DFT results

We ran r2SCAN on HSE06 geometries on a complex of substitutional Si on the Hf site and an O vacancy in baddeleyite-type HfO2 (charge +1, spin 1/2, on the O site with 3 Hf at a mean 2.08 Å, about C1 symmetry, nucleus: O with 4 Hf at 2.16 to 2.29 Å, 5.89 Å from the atom with the most spin) (remark: this charge is never the stable one) and found that its ¹⁷O quadrupole coupling constant is -1.23 MHz and its site spin magnetisation (Voronoi-cell integration) is 0.014 electrons.
We ran r2SCAN on HSE06 geometries on a complex of substitutional B on the Si site and Cu at an interstitial site in alpha-quartz SiO2 [P3221, #154] (charge -1, spin 1/2, about C2 symmetry, nucleus: O with 2 Si at 1.61 to 1.62 Å, 3.39 Å from the atom with the most spin, mean of 2 alike) (remark: this charge is never the stable one) and found that its ¹⁷O quadrupole coupling constant is -5.23 MHz and its site spin magnetisation (Voronoi-cell integration) is 0.011 electrons.
When substitutional Ti on the Hf site in ordered Hf0.5Zr0.5O2 [Pc, #7] (polar orthorhombic phase, Hf and Zr in alternate (001) planes, charge +2, spin 1, about C1 symmetry, nucleus: O with 2 Zr at 2.19 to 2.31 Å, 1 Ti at 2.21 Å and 1 O at 2.49 Å, with the most spin) is calculated with r2SCAN on HSE06 geometries (remark: a lower, rearranged state exists), the ¹⁷O quadrupole coupling constant is -12.4 MHz and the site spin magnetisation (Voronoi-cell integration) is 0.770 electrons.
We ran r2SCAN on HSE06 geometries on substitutional Fe on the Al site in sapphire (Al2O3) (charge +1, spin 1, about C1 symmetry, nucleus: O with 3 Al at 1.88 to 2.01 Å and 1 Fe at 1.92 Å, 1.92 Å from the atom with the most spin) and found that its ¹⁷O quadrupole coupling constant is -3.91 MHz and its site spin magnetisation (Voronoi-cell integration) is -0.014 electrons.
When a complex of substitutional N on the O site and H at an interstitial site in zircon-type HfSiO4 (charge -1, spin 1/2, about C1 symmetry, nucleus: O with 1 Si at 1.60 Å and 2 Hf at 2.18 to 2.22 Å, 2.18 Å from the atom with the most spin) is calculated with DD-PBE0 on HSE06 geometries (remark: this charge is never the stable one; the sign means little, as η is near 1), the ¹⁷O quadrupole coupling constant is 2.94 MHz.
When interstitial H in rutile TiO2 [P42/mnm] (charge 0, spin 1/2, about C1 symmetry, nucleus: O with 3 Ti at 1.89 to 2.05 Å, 2.05 Å from the atom with the most spin) is calculated with PBEsol on HSE06 geometries (remark: the sign means little, as η is near 1), the ¹⁷O quadrupole coupling constant is 1.09 MHz.
When substitutional Fe on the Ga site in InGaZnO4 [P2/m, #10] (Ga and Zn ordered in rows, charge 0, spin 5/2, about Cs symmetry, nucleus: O with 1 Fe at 1.89 Å, 2 Zn at 1.97 Å and 1 Ga at 2.17 Å, 1.89 Å from the atom with the most spin) is calculated with r2SCAN on HSE06 geometries, the ¹⁷O quadrupole coupling constant is 1.69 MHz and the site spin magnetisation (Voronoi-cell integration) is 0.195 electrons.
When a complex of an O vacancy and a Zr vacancy in m-ZrO2 (charge -1, spin 1/2, on the O site with 3 Zr at a mean 2.09 Å, about C1 symmetry, nucleus: O with 3 Zr at 2.06 to 2.17 Å, 2.6 Å from the atom with the most spin) is calculated with r2SCAN on HSE06 geometries (remark: this charge is never the stable one), the ¹⁷O quadrupole coupling constant is 0.85 MHz and the site spin magnetisation (Voronoi-cell integration) is 0.052 electrons.
When a complex of an O vacancy and an O vacancy in alpha-quartz GeO2 (charge -1, spin 1/2, about C2 symmetry, nucleus: O with 2 Ge at 1.72 to 1.81 Å, 4.15 Å from the atom with the most spin, mean of 2 alike) is calculated with r2SCAN on HSE06 geometries, the ¹⁷O quadrupole coupling constant is -6.77 MHz and the site spin magnetisation (Voronoi-cell integration) is 0.052 electrons.
When a complex of substitutional B on the Si site and H at an interstitial site in sinoite (Si2N2O) (charge -1, spin 1/2, about C1 symmetry, nucleus: O with 1 B at 1.48 Å and 1 Si at 1.60 Å, 2.29 Å from the atom with the most spin) is calculated with r2SCAN on HSE06 geometries (remark: this charge is never the stable one), the ¹⁷O quadrupole coupling constant is -6.31 MHz and the site spin magnetisation (Voronoi-cell integration) is 0.044 electrons.
We ran r2SCAN on HSE06 geometries on substitutional As on the Zn site in wurtzite ZnO (charge +2, spin 1/2, about C3v symmetry, nucleus: O with 1 As at 1.86 Å and 3 Zn at 2.09 to 2.14 Å, 1.86 Å from the atom with the most spin, mean of 3 alike) (remark: this charge is never the stable one) and found that its ¹⁷O quadrupole coupling constant is -5.39 MHz and its site spin magnetisation (Voronoi-cell integration) is 0.156 electrons.
We ran DD-PBE0 on HSE06 geometries on a complex of substitutional Si on the In site and an O self-interstitial in bixbyite In2O3 [Ia-3, #206] (charge +2, spin 1/2, on the In site with 6 O at a mean 2.19 Å, about C1 symmetry, nucleus: O with 1 Si at 1.77 Å and 2 In at 2.21 to 2.25 Å, 2.36 Å from the atom with the most spin) (remark: the sign means little, as η is near 1) and found that its ¹⁷O quadrupole coupling constant is -3.23 MHz.